First-principles data

Within HSE06, Ga2Sn4BiAs in Aem2 (+3.6% biaxial strain in the (001) plane) is found to have a volume of 32.6 Å³ per atom. Within PBEsol, PtCo2V in P4/mmm is found to have a density of states within about 0.2 eV of the Fermi level of 0.632 states/eV per atom, a mean Fermi velocity of 2.799 10⁵ m/s, a spin polarisation near the Fermi level of -27.54 %, a shear modulus (Hill average) of 161.4 GPa, a Young's modulus (Hill average) of 401.5 GPa and an elastic constant C11 of 424.6 GPa. Al4NP2As in P3m1 (at 7.5 GPa) was studied in GFN1-xTB (tight binding), where its volume equals 17.8 Å³ per atom. W2TiMoS8 in P3m1 (+1.6% biaxial strain in the (0001) plane, other dimensions held) was studied in rev-vdW-DF2, where its energy relative to the unstrained cell equals 7.540 meV/atom and its mean in-plane stress, positive in tension equals 4.016 GPa. AlGaIn2N4 in Amm2 (+1% uniaxial strain along [100]) was studied in r²SCAN, where its volume equals 13.2 Å³ per atom. GdRbSeS in P2/m was studied in PBEsol, where its density equals 5.121 g/cm³, its mean distance to the nearest neighbour equals 2.935 Å, its lattice constant a equals 7.171 Å, its lattice constant b equals 4.142 Å, its lattice constant c equals 8.087 Å and its β of the conventional cell equals 107.2 °. wolframite-type MnMoO4 in P2/c (on the lattice of MgMoO4) was studied in r²SCAN, where its largest spin moment on one atom equals 4.332 μB and its median energy of the optical transitions equals 2.406 eV. Hg5Se4Te in R3m (-3% biaxial strain in the (0001) plane) was studied in PBEsol, where its volume equals 29.1 Å³ per atom. Zn3HgSe2Te2 in R3m was studied in MACE-MPA-0 (machine-learned potential), where its formation energy equals -0.46 eV per atom. HgCu2SiSeTe3 in Cm (+3% biaxial strain in the (100) plane) was studied in r²SCAN, where its volume equals 27.7 Å³ per atom. Within r²SCAN, V2Ca3O8 in C2/m (-1.5% uniaxial strain along [010]) is found to have a lattice constant a of 9.852 Å, a lattice constant b of 5.424 Å, a lattice constant c of 6.909 Å, a density of 3.465 g/cm³, a mean distance to the nearest neighbour of 1.845 Å and a shortest distance from V to its first shell of neighbours of 1.686 Å. As measured, unstrained V2Ca3O8 (II, trigonal, R3c) has a density of 3.177 g/cm³ (X-ray). Co4HfGe6 in I-42m (+1% uniaxial strain along [110]) was studied in vdW-DF2, where its density of states within about 0.4 eV of the Fermi level equals 0.526 states/eV per atom. Within r2SCAN+D3(BJ), HfS3 in P21/m (+1% uniaxial strain along [010]) is found to have an energy relative to the unstrained cell of 0.954 meV/atom and a uniaxial stress, positive in tension of 1.579 GPa. In2AuNi5 in I4/mmm was studied in optB88-vdW, where its magnetic moment equals 0.04 μB per atom. Within HSE06, ScAuSn in P63/mmc (remark: doubtful: it includes the strain energy of another functional's geometry) is found to have a formation energy of -0.61 eV per atom. Within HSE06, Al2InBP4 in Imm2 is found to have a density of states within about 0.2 eV of the Fermi level of 0.223 states/eV per atom.